{"compound": "BaMgIn2", "space_group": "Fm-3m", "method": "B1WC", "average volume per atom [Å^3/atom]": 28.7}
{"compound": "AlGaTe3 (aluminum gallium telluride)", "space_group": "Cc", "method": "DFT-LDA", "remark": "without LO-TO splitting", "highest phonon wavenumber at q = 0 (without LO–TO splitting) [cm⁻¹]": 338}
{"compound": "SrFePtP2", "space_group": "I-4m2", "method": "DFT (r2SCAN)", "average volume per atom [Å^3/atom]": 17.9}
{"compound": "AlIn2BN4", "space_group": "Amm2", "method": "PET-OMAD-S (machine-learned potential)", "remark": "without LO-TO splitting", "highest phonon wavenumber at q = 0 (without LO–TO splitting) [cm⁻¹]": 811}
{"compound": "W-Nb-Ru-Ni compound WNbRuNi", "space_group": "Pmmm", "method": "hybrid DFT (HSE06)", "remark": "without LO-TO splitting", "highest phonon wavenumber at q = 0 (without LO–TO splitting) [cm⁻¹]": 254}
{"compound": "Ta2Nb2CN", "space_group": "P3m1", "system": "+2% biaxial strain in the (0001) plane, other dimensions held", "method": "DFT (r2SCAN)", "electronic density of states near the Fermi level (within about 0.2 eV) [states/eV per atom]": 0.394, "E_strain [meV/atom]": 19.28, "average in-plane stress (σxx + σyy)/2 (tensile > 0) [GPa]": 10.71}
{"compound": "SrAu2Al3", "space_group": "P6/mmm", "method": "DFT (PBEsol)", "average volume per atom [Å^3/atom]": 19.6}
{"compound": "Ba2CdH6", "space_group": "P-3m1", "method": "TM", "theoretical electronic band gap [eV]": 1.72}